Calculated properties

optPBE-vdW gives a thin film exposing the (10-10) face of BiSrK (roughly 10 angstroms thick) a vacuum work function of 3.69 eV.